First-principles data

[LAK on r2SCAN geometries] amorphous gallium-zinc oxide (1:1 Ga:Zn), O atom (bonded to 1 Ga and 3 Zn; to 1 Ga and 2 Zn without the defect; 3.03 Å from the defect) at an O vacancy with one H 3.9 Å away (charge -1; as H on metal; the missing O was bonded to 3 Ga; the metals nearest to the vacant site are Ga at 1.3 Å, Ga at 1.5 Å, Zn at 1.8 Å, Zn at 3.2 Å and Zn at 3.3 Å) (remark: such values missed their lab check; a learned potential made the glass; metals trap two of the electrons): C_Q(¹⁷O) = 3.84 MHz
[optB88-vdW//rev-vdW-DF2] H–N bond scission of NH* to H* + N* over Rh(100) (remark: the same calculation in rev-vdW-DF2 missed its lab check): forward activation barrier from the adsorbed reactant = 1.43 eV
[DFT-r2SCAN] amorphous In-Zn oxide (In:Zn = 1:2), O atom (bonded to 2 In and 2 Zn; 2.61 Å from the defect) at an O vacancy with one H 2.9 Å away (charge -1; as H on metal; the missing O was bonded to 1 In and 3 Zn; the metals nearest to the vacant site are Zn at 1.5 Å, Zn at 1.6 Å, Zn at 1.9 Å, In at 2.7 Å and In at 2.9 Å) (remark: such values missed their lab check; a learned potential made the glass; metals trap two of the electrons, and in HSE06 such forms are almost never as stable as charge +1): C_Q(¹⁷O) = 1.84 MHz, quadrupole asymmetry parameter η = 0.77
[rev-vdW-DF2] reaction Ir(C2H4)2(acac)* → Ir(C2H4)(acac)* + C2H4* on Ir(211) precovered with 1.6 acac per nm², 1.82 nm² cell, acac: acetylacetonate (remark: the layer has a lower arrangement that the search missed; the barrier may be too high, as the path starts above the reactants' lowest state; the layer rearranges into a higher form than its reference, and a lower one may exist; the search may have missed a lower arrangement of the layer; DFT didn't follow the whole path): breaking Ir-C bond distance at the TS = 2.14 Å, magnitude of the imaginary vibrational wavenumber at the saddle point, slab kept rigid = 225 cm⁻¹, net QTAIM charge on the adsorbate in the transition state = 0.10 e, zero-point vibrational energy correction to the forward reaction barrier = -0.08 eV